Calculated properties

Crystal, Symmetry, Case, Theory, Remark, Result, measured
RuW, P4/mmm, -, RPBE, without LO-TO splitting, top optical phonon 204 cm⁻¹, -
tetragonal calcium titanate perovskite, -, -, LDA, -, energy of formation -3.58 eV per atom, "CaTiO3 (perovskite, Pnma): formation enthalpy = -397 kcal/mol (298 K)"
W2CSi, P-6m2, -, PBEsol, -, bulk modulus 301 GPa, -
PbSn, R-3m, (10-10) plane strained biaxially by -1.5%, MACE-MPA-0 (machine-learned potential), -, volume 29.6 Å³ per atom, -